r2SCAN+rVV10 run on C4H12N6O4S2 (space group C2/c) finished: electrons per atom (filled shells, N 2p) = 3.6, band centre from the valence band top (filled shells, N 2p) = -5.11 eV, electrons per atom (filled shells, S 3p) = 3.8, band centre from the valence band top (filled shells, S 3p) = -4.17 eV
DFT-r2SCAN run on Rb₄CaU₃O₁₂ (space group Im-3m, no. 229) finished: electrons per atom (filled shells, Rb 4p) = 5.9, band centre from the valence band top (filled shells, Rb 4p) = -8.86 eV, electrons per atom (filled shells, U 6d) = 1.8, band centre from the valence band top (filled shells, U 6d) = -2.88 eV, electrons per atom (filled shells, U 5f) = 2.5, band centre from the valence band top (filled shells, U 5f) = -1.71 eV
DFT-r2SCAN run on CaTl3 (space group Pm-3m) finished: electrons per atom (filled shells, Tl 6s) = 1.5, band centre from the Fermi level (filled shells, Tl 6s) = -6.18 eV, electrons per atom (filled shells, Tl 6p) = 2.0, band centre from the Fermi level (filled shells, Tl 6p) = -2.53 eV
r2SCAN+U run on Na₂Mn₂PdO₆ (space group C2/m, no. 12) finished: electrons per atom (filled shells, Mn 3d) = 4.9, band centre from the valence band top (filled shells, Mn 3d) = -3.67 eV, electrons per atom (filled shells, Pd 4d) = 7.9, band centre from the valence band top (filled shells, Pd 4d) = -4.25 eV, electrons per atom (filled shells, O 2p) = 5.0, band centre from the valence band top (filled shells, O 2p) = -3.46 eV
r2SCAN+rVV10 run on BaSrRhIn (space group R3m) finished: electrons per atom (filled shells, Ba 5p) = 6.0, band centre from the Fermi level (filled shells, Ba 5p) = -14.24 eV, electrons per atom (filled shells, Rh 4d) = 8.7, band centre from the Fermi level (filled shells, Rh 4d) = -1.95 eV, electrons per atom (filled shells, In 5s) = 1.5, band centre from the Fermi level (filled shells, In 5s) = -5.82 eV
DFT-r2SCAN run on BaAg(SO₄)₂ (space group P-1, no. 2) finished: electrons per atom (filled shells, O 2p) = 4.9, band centre from the valence band top (filled shells, O 2p) = -3.19 eV
DFT-r2SCAN run on Zr₂TiPt₉ (space group P4/mmm, no. 123) finished: electrons per atom (filled shells, Zr 4d) = 2.9, band centre from the Fermi level (filled shells, Zr 4d) = -4.46 eV, electrons per atom (filled shells, Ti 3d) = 2.7, band centre from the Fermi level (filled shells, Ti 3d) = -3.64 eV, electrons per atom (filled shells, Pt 5d) = 9.0, band centre from the Fermi level (filled shells, Pt 5d) = -4.27 eV
DFT-r2SCAN run on MgZn₂Al (space group P4/mmm, no. 123) finished: electrons per atom (filled shells, Zn 3d) = 10, band centre from the Fermi level (filled shells, Zn 3d) = -7.78 eV, electrons per atom (filled shells, Al 3p) = 3.3, band centre from the Fermi level (filled shells, Al 3p) = -3.54 eV
DFT-r2SCAN run on BaAu₉Sb₂ (space group R-3m, no. 166) finished: electrons per atom (filled shells, Sb 5p) = 3.3, band centre from the Fermi level (filled shells, Sb 5p) = -3.23 eV
DFT-r2SCAN run on La₂PdPt₄Ge₃ (space group P-4m2, no. 115) finished: electrons per atom (filled shells, Pt 5d) = 9.0, band centre from the Fermi level (filled shells, Pt 5d) = -3.69 eV, electrons per atom (filled shells, Ge 4s) = 1.4, band centre from the Fermi level (filled shells, Ge 4s) = -9.19 eV, electrons per atom (filled shells, Ge 4p) = 2.8, band centre from the Fermi level (filled shells, Ge 4p) = -3.80 eV
DFT-r2SCAN run on La5InAl2 (space group I4/mcm) finished: electrons per atom (filled shells, La 5d) = 2.1, band centre from the Fermi level (filled shells, La 5d) = -1.15 eV, electrons per atom (filled shells, La 4f) = 0.1, band centre from the Fermi level (filled shells, La 4f) = -0.67 eV, electrons per atom (filled shells, In 5s) = 1.2, band centre from the Fermi level (filled shells, In 5s) = -5.12 eV
DFT-r2SCAN run on Pr5C2Cl9 (space group P-1) finished: electrons per atom (filled shells, Pr 5d) = 1.8, electrons per atom (filled shells, C 2p) = 3.1, band centre from the valence band top (filled shells, C 2p) = -2.73 eV, electrons per atom (filled shells, Cl 3p) = 5.4, band centre from the valence band top (filled shells, Cl 3p) = -4.57 eV
DFT-r2SCAN run on TbNiAl₂ (space group Cmcm, no. 63) finished: electrons per atom (filled shells, Tb 5d) = 2.2, band centre from the Fermi level (filled shells, Tb 5d) = -2.17 eV, electrons per atom (filled shells, Ni 3d) = 8.9, band centre from the Fermi level (filled shells, Ni 3d) = -2.17 eV, electrons per atom (filled shells, Al 3p) = 2.3, band centre from the Fermi level (filled shells, Al 3p) = -2.81 eV
DFT-r2SCAN run on Zr₂PdGe₂ (space group P4/mbm, no. 127) finished: electrons per atom (filled shells, Ge 4p) = 2.9, band centre from the Fermi level (filled shells, Ge 4p) = -3.78 eV
DFT-r2SCAN run on Ruddlesden-Popper SrLa₂Al₂O₇ (space group I4/mmm, no. 139) finished: electrons per atom (filled shells, O 2p) = 5.0, band centre from the valence band top (filled shells, O 2p) = -1.97 eV
DFT-r2SCAN run on CaAu₄Bi (space group F-43m, no. 216) finished: electrons per atom (filled shells, Au 5d) = 9.8, band centre from the Fermi level (filled shells, Au 5d) = -4.35 eV, electrons per atom (filled shells, Bi 6s) = 1.9, band centre from the Fermi level (filled shells, Bi 6s) = -10.85 eV, electrons per atom (filled shells, Bi 6p) = 3.8, band centre from the Fermi level (filled shells, Bi 6p) = -2.68 eV
DFT-r2SCAN run on Sr2Zn3Ga4Al (space group P-4m2) finished: electrons per atom (filled shells, Al 3p) = 2.4, band centre from the Fermi level (filled shells, Al 3p) = -3.56 eV
DFT-r2SCAN run on Ca₂ScSbO₆ (space group P2₁/c, no. 14) finished: electrons per atom (filled shells, Sc 3d) = 1.2, band centre from the valence band top (filled shells, Sc 3d) = -2.24 eV, electrons per atom (filled shells, Sb 5s) = 0.6, band centre from the valence band top (filled shells, Sb 5s) = -7.15 eV, electrons per atom (filled shells, Sb 5p) = 1.1, band centre from the valence band top (filled shells, Sb 5p) = -3.99 eV
DFT-r2SCAN run on YScNiRh (space group F-43m, no. 216) finished: electrons per atom (filled shells, Rh 4d) = 8.4, band centre from the Fermi level (filled shells, Rh 4d) = -2.73 eV
DFT-r2SCAN run on ScTi₃ (space group P6₃/mmc, no. 194) finished: electrons per atom (filled shells, Sc 3d) = 2.0, band centre from the Fermi level (filled shells, Sc 3d) = -1.21 eV, electrons per atom (filled shells, Ti 3d) = 2.9, band centre from the Fermi level (filled shells, Ti 3d) = -1.09 eV
DFT-r2SCAN run on FeAsO (space group P21/c) finished: electrons per atom (filled shells, O 2p) = 4.9, band centre from the Fermi level (filled shells, O 2p) = -5.61 eV
DFT-r2SCAN run on TiRuPtZn (space group F-43m, no. 216) finished: electrons per atom (filled shells, Ti 3d) = 2.8, band centre from the Fermi level (filled shells, Ti 3d) = -2.98 eV, electrons per atom (filled shells, Ru 4d) = 7.6, band centre from the Fermi level (filled shells, Ru 4d) = -2.55 eV, electrons per atom (filled shells, Pt 5d) = 9.0, band centre from the Fermi level (filled shells, Pt 5d) = -4.51 eV
r2SCAN+rVV10 run on LaTe (lanthanum monotelluride) (space group P6₃/mmc, no. 194) finished: electrons per atom (filled shells, La 5d) = 2.2, electrons per atom (filled shells, La 4f) = 0.2, band centre from the Fermi level (filled shells, La 4f) = -2.28 eV, electrons per atom (filled shells, Te 5s) = 1.6, band centre from the Fermi level (filled shells, Te 5s) = -12.11 eV, electrons per atom (filled shells, Te 5p) = 4.4
DFT-r2SCAN run on Zr₂Au₄Al₃ (space group Cmce, no. 64) finished: electrons per atom (filled shells, Zr 4d) = 3.1, band centre from the Fermi level (filled shells, Zr 4d) = -2.06 eV, electrons per atom (filled shells, Au 5d) = 9.5, band centre from the Fermi level (filled shells, Au 5d) = -5.69 eV, electrons per atom (filled shells, Al 3p) = 2.5, band centre from the Fermi level (filled shells, Al 3p) = -3.88 eV
DFT-r2SCAN run on Hf4AuPN2 (space group P-6m2) finished: electrons per atom (filled shells, N 2p) = 4.1, band centre from the Fermi level (filled shells, N 2p) = -5.60 eV
DFT-r2SCAN run on BiRh₂Se₂ (space group P2₁/m, no. 11) finished: electrons per atom (filled shells, Se 4p) = 4.2, band centre from the Fermi level (filled shells, Se 4p) = -3.93 eV
r2SCAN+U run on Cs2NaCeF6 (space group Fm-3m) finished: electrons per atom (filled shells, Cs 5p) = 5.9, band centre from the valence band top (filled shells, Cs 5p) = -9.17 eV, electrons per atom (filled shells, Ce 5d) = 1.0, band centre from the valence band top (filled shells, Ce 5d) = -6.01 eV, electrons per atom (filled shells, Ce 4f) = 1.2, band centre from the valence band top (filled shells, Ce 4f) = -0.54 eV
DFT-r2SCAN run on Fr₂KZrOF₅ (space group I4mm, no. 107) finished: electrons per atom (filled shells, K 3p) = 6.0, band centre from the valence band top (filled shells, K 3p) = -11.12 eV, electrons per atom (filled shells, Zr 4d) = 1.7, band centre from the valence band top (filled shells, Zr 4d) = -2.81 eV, electrons per atom (filled shells, O 2p) = 5.0, band centre from the valence band top (filled shells, O 2p) = -0.21 eV
DFT-r2SCAN run on Ta5Sn2Si (space group I4/mcm) finished: electrons per atom (filled shells, Ta 5d) = 4.2, band centre from the Fermi level (filled shells, Ta 5d) = -2.46 eV, electrons per atom (filled shells, Sn 5s) = 1.2, band centre from the Fermi level (filled shells, Sn 5s) = -8.82 eV, electrons per atom (filled shells, Sn 5p) = 2.9, band centre from the Fermi level (filled shells, Sn 5p) = -3.85 eV
DFT-r2SCAN run on Ca₂LaTaN₄ (space group Pmn2₁, no. 31) finished: electrons per atom (filled shells, N 2p) = 4.3, band centre from the valence band top (filled shells, N 2p) = -1.56 eV
DFT-r2SCAN run on SmIr2B2 (space group Fddd) finished: electrons per atom (filled shells, Sm 5d) = 2.0, band centre from the Fermi level (filled shells, Sm 5d) = -3.35 eV, electrons per atom (filled shells, Ir 5d) = 7.8, band centre from the Fermi level (filled shells, Ir 5d) = -4.17 eV, electrons per atom (filled shells, B 2p) = 2.5, band centre from the Fermi level (filled shells, B 2p) = -4.61 eV
DFT-r2SCAN run on AcMg2VN4 (space group Pmn21) finished: electrons per atom (filled shells, Ac 6d) = 1.6, band centre from the valence band top (filled shells, Ac 6d) = -2.55 eV, electrons per atom (filled shells, Ac 5f) = 0.5, band centre from the valence band top (filled shells, Ac 5f) = -2.11 eV, electrons per atom (filled shells, V 3d) = 3.2, band centre from the valence band top (filled shells, V 3d) = -2.74 eV